amorphous phase of InGaZnO$_4$ (3 K/ps quench), O atom (bonded to 1 In and 2 Ga at 1.85 to 2.19 Å) (the lower in coupling of 2 such), quenched structure 5, no defects by r2SCAN (remark: such values missed their lab check; a learned potential made the glass) => C_Q(¹⁷O) 5.42 MHz, quadrupolar asymmetry parameter η$_Q$ 0.56
EtSH adsorbed on α-quartz SiO2(0001) with 9.7 geminal silanols per nm², molecular adsorption, coverage 0.70 nm⁻² by rev-vdW-DF2//r2SCAN+rVV10 (remark: the same calculation in r2SCAN+rVV10 missed its lab check) => binding energy to the surface (negative if bound) -0.39 eV
m-hafnia, Re dopant on a Hf site, total spin moment of 1 μB in the +2 charge state and 2 μB in the +1 charge state by HISS (remark: this method missed its lab check) => E(2+/+) - E$_{VBM}$ 2.10 eV, E$_{CBM}$ - E(2+/+) 4.47 eV
Ru (ruthenium metal) (P6$_3$/mmc), C adatom on the (0001) surface, (01$\bar{1}$9) vicinal slab, no reconstruction, alternating A/B steps, avg. terrace width 10.5 Å, coverage: 1 C per 8.1 Å of step, site: B step (close-packed, triangular microfacet), C-Ru bonds: 1 edge + 1 terrace + 2 foot by PBEsol (remark: converged only to about 0.04 eV) => work function change relative to the clean surface 0.06 eV
Ruddlesden-Popper Sr$_3$Ti$_2$O$_7$ supercell (2 f.u.) containing 1 La on the Sr sublattice and 1 Sc on the Ti sublattice, lowest arrangement found, stress-free, space group P1, the ideal Ruddlesden-Popper cell's axes a ≤ b by r2SCAN+rVV10 (remark: this method missed its lab check; the cell is polar, so this may be a frozen ferroelectric's response) => frequency of the a-polarised soft phonon 61 cm⁻¹, frequency of the soft mode polarized along b 61 cm⁻¹, soft-mode frequency (E ∥ c) 198 cm⁻¹, a-axis soft-mode contribution normalized to the a-axis ionic dielectric constant 0.16, soft-mode fraction of the ionic dielectric constant along b 0.11, soft-mode dielectric strength normalised to the sum over all polar phonons (E ∥ c) 0.17
the gas-phase dissociative electron attachment e⁻ + TeI3 → TeI2⁻ + I by B2GP-PLYP-D3(BJ)//ωB97X-D3(BJ) (remark: not checked against measurements) => E$_{th}$ (thermochemical, 0 K) -1.98 eV
buckled-dimer p(2×2) phase of the clean (100) face of silicon, reaction BCl3 → BCl2* + Cl*, surface cell area 1.18 nm², p = 10 Pa by transition-state theory on HSE06-D3(BJ)//r2SCAN+rVV10 (remark: r2SCAN+rVV10 missed its lab check on sticking probabilities; no saddle was found; the product can fall back, so it assumes a further step that takes 1 s) => log10(net TOF / s⁻¹) at 150 °C, without competing reactions 4.4, log10(net TOF / s⁻¹) at 250 °C, without competing reactions 4.3, log10(net TOF / s⁻¹) at 350 °C, without competing reactions 4.3, log10(net TOF / s⁻¹) at 450 °C, without competing reactions 4.0
a-Si$_3$N$_4$ surface at coverages of 4.3 nm⁻² for F and 4.3 nm⁻² for NH, RuO4 adsorbed, surface cell area 1.16 nm², p = 10 Pa by transition-state theory on r2SCAN+rVV10 (remark: not checked against measurements; one patch of a glass that a learned potential made; the slab has a lower form) => log10(equilibrium coverage) of the molecularly adsorbed species at 250 °C, as a fraction of sites and with reactions neglected -6.4
CHC(C)OH(ads) → CHC(C)O(ads) + H(ads) on the Cu(111) surface by RPBE//rev-vdW-DF2 (remark: not checked against measurements) => energy of reaction with all species adsorbed separately 0.68 eV
bare W(110) surface, reaction MoO2Cl2 → MoOCl2* + O* at a full inhibitor layer of acetic acid (bound by AcOH → C2H3O2* + ½ H2; 7.4 per nm²), surface cell area 1.48 nm², p = 10 Pa by transition-state theory on optB88-vdW//r2SCAN+rVV10 (remark: not checked against measurements; from a constrained structure, not a true saddle; the adsorbed precursor is ionized, so this holds only at about one per cell; the inhibitors move aside, over an unknown barrier; the product can fall back, so it assumes a further step that takes 1 s; the top may be a constrained point on the way into the layer; with estimated vibrations) => log10(net TOF / s⁻¹) at 250 °C, without competing reactions -21.7, log10(net TOF / s⁻¹) at 400 °C, without competing reactions -20.0, log10(net TOF / s⁻¹) at 550 °C, without competing reactions -18.9
the gas-phase dissociative ionization e⁻ + ZrF4(NH3) → ZrF4 + NH3⁺ + 2 e⁻ by r2SCAN-D4//ωB97X-D3(BJ) (remark: not checked against measurements) => E$_{th}$ (thermochemical, 0 K) 10.87 eV
Σ65 (11 3 0)[001] symmetric tilt grain boundary in bcc Mo by RPBE (remark: not checked against measurements) => W$_{sep}$ (work of separation) 3.98 J/m²
ordered Hf$_{0.5}$Zr$_{0.5}$O$_2$ (Pc), Ga dopant on a Hf site, polar orthorhombic phase, Hf and Zr in alternate (001) planes, charge -2, spin 1/2, about C1 symmetry, nucleus: O with 1 Ga at 1.96 Å, 1 Hf at 2.07 Å and 1 Zr at 2.09 Å, 1.96 Å from the atom with the most spin by HSE06 (remark: this charge is never the stable one) => isotropic hyperfine interaction with the oxygen-17 nucleus -93.0 MHz, oxygen-17 anisotropic hyperfine constant b, defined by A∥ = a + 2b -9.38 MHz, site spin magnetisation (Voronoi-cell integration) 0.066 electrons, s-orbital spin population in the atom's PAW sphere 0.010 electrons, N$_p$↑ − N$_p$↓ in the atom's PAW sphere 0.045 electrons
a free-standing (111) film of 5 cation layers cut from polar orthorhombic (Pca21) ZrO2, polar axis c, in-plane lattice relaxed, with areas as cut, bare by r2SCAN+rVV10 (remark: the same calculation in HSE06 missed its lab check; the k-mesh can miss a band edge) => ionisation potential from the bulk valence band maximum at the positively polarised face 6.66 eV, IP (bulk VBM, P⁻ surface) 8.22 eV